Calculated properties

formula, symmetry, system, theory, E_vac − E_VBM [eV]
tetragonal Cd1 Mo1 O6 Te1, #113, "two-dimensional crystal, layer count 2", HSE06@PBE, 8.86
rutile HfO2, P42/mnm, "(001) surface, 9.6 Å film", PBEsol, 6.02
GeSi3, Pmn21, "(010) surface, 7.8 Å film, hydrogen-capped", r2SCAN, 4.90
InGaAlP3, P3m1, "(11-20) surface, 6.0 Å film", LDA, 5.59